DFT results

cubic calcium stannate, Sr_Ca, 1 out of 8
functional: GGA-PBE
substitution energy: -0.53 eV

CoAlO3 (space group #148), (0001) slab, slab thickness = 8.6 Å
functional: DFT-LDA
theoretical band gap: 1.25 eV